formula; symmetry; case; method; remark; result; observed
V3Ag; Cmmm; -; DFT-r2SCAN; -; "electron-phonon coupling constant λ 1.125; mean free path of electrons at 300 K 2.523 nm"; -
Sc4Mo2AsTe; Cmmm; -; SG4; -; DOS within ~0.2 eV of EF 1.133 states/eV per atom; -
Rb4SSe; P4/mmm; -1% biaxial strain in the (001) plane; WC; -; "ΔE vs. the undeformed cell 0.876 meV atom⁻¹; half-trace of the in-plane stress tensor (compression negative) -0.324 GPa"; -
In4AlN5; I-4m2; -; PET-MAD-S 1.6 (machine-learned potential); without LO-TO splitting; top zone-centre optical mode 673 cm⁻¹; -
Zr2N2Se; P63/mmc; -1% biaxial strain in the (0001) plane; HISS; without LO-TO splitting; top zone-centre optical mode 689 cm⁻¹; -
TiNi2B2; I4/mmm; -; DFT-r2SCAN; -; room-temperature resistivity 14.9 μΩ-cm; -
RbKO2; C2/c; -; DFT-r2SCAN; -; cell volume per atom 20.5 Å³/atom; -
VAuGa; P-62m; -; DFT-r2SCAN; not the ground state; "DOS within ~0.2 eV of EF 0.741 states/eV per atom; spin polarisation in the vicinity of the Fermi level 72.87 %; maximum local spin moment 2.347 μB"; -
CaPb2Cl6; C2/m; -; r2SCAN+rVV10; -; "ρ 4.249 g cm⁻³; average nearest-neighbor distance ⟨dNN⟩ 2.777 Å; unit-cell edge length a 16.52 Å; length of lattice vector b 4.243 Å; cell length c 7.448 Å; ∠(a, c) of the conventional cell 92.28 degrees"; -
TiGe; Imm2; on the lattice of SnGe; DFT-r2SCAN; -; "DOS within ~0.2 eV of EF 0.440 states/eV per atom; spin polarisation in the vicinity of the Fermi level 49.29 %; maximum local spin moment 1.360 μB"; -
AlPSSe3; P1; -; PBEsol+D3; without LO-TO splitting; top zone-centre optical mode 502 cm⁻¹; -
Cu2Ga2SO3; Cm; -; DFT-r2SCAN; -; formation energy -1.11 eV/atom; -
Ga2AlNAs2; I-4m2; -; SOGGA11; -; "Hill shear modulus 40.19 GPa; Hill Young's modulus EH 105.9 GPa; elastic tensor component C11 165.6 GPa; elastic tensor component C12 53.74 GPa; elastic tensor component C13 76.47 GPa; elastic tensor component C33 126.0 GPa"; -
zirconium dialuminide; P6/mmm; -1.5% uniaxial strain along [1-100]; DFT-HSE06; -; calculated energy band gap 0.00 eV; unstrained ZrAl2 (P63/mmc): band gap = 0 eV (a metal, no gap)
Nb2Ni4Al3Ge3; I4/mmm; at 5 GPa; DFT-r2SCAN; -; lowest zone-center optical phonon frequency (negative if imaginary) 93.57 cm⁻¹; -
Cr2Sn3Ge; Amm2; -; PET-OMat-S (machine-learned potential); -; formation energy 0.33 eV/atom; -